Calculated properties

compound, symmetry, functional, result
Ta4Cr, No. 87, r2SCAN, d_NN(Ta–Cr) 2.69 angstrom
Ba5Ni2, No. 15, r2SCAN, d_NN(Ba–Ni) 3.05 angstrom